crystal; symmetry; method; remark; result
calcium cadmium zinc oxide Ca3Cd4ZnO8; C2/m; r2SCAN shifted to the HSE06 gap; -; "static index of refraction (electronic only) 2.06; ε∞ 4.25; index of refraction at 589 nm 2.13; birefringence in the long-wavelength limit 0.010; refractive-index anisotropy at 589 nm 0.011; photon energy at which the direct absorption coefficient reaches 1 μm⁻¹ 3.15 eV"
NbVPd2 intermetallic; P4/mmm; r²SCAN; metallic, and in good metals electrons carry most of the heat; "B/G ratio 2.20; speed of sound (longitudinal) 5.43 km s⁻¹; transverse sound velocity 2.89 km s⁻¹; average sound speed v_avg 3.23 km s⁻¹; Debye temp. 387 K; minimal lattice thermal conductivity (k_min) 1.0 W m⁻¹ K⁻¹"
Ta4Mo3 intermetallic; I4/mmm; r²SCAN; -; "⟨q_Bader⟩(Ta) 0.44 e; ⟨q_Bader⟩(Mo) -0.58 e"
HfZr2Au6; C2/m; r²SCAN; -; "plasma frequency 3.23 eV; root-mean-square Fermi velocity 4.05 ×10⁵ m/s; resistivity–mean free path product (ρλ) 20.4 ×10⁻¹⁶ Ω m²; lowest Drude plasma frequency 2.83 eV; largest principal plasma frequency 3.67 eV; ρλ product along the best axis 15.3 ×10⁻¹⁶ Ω m²"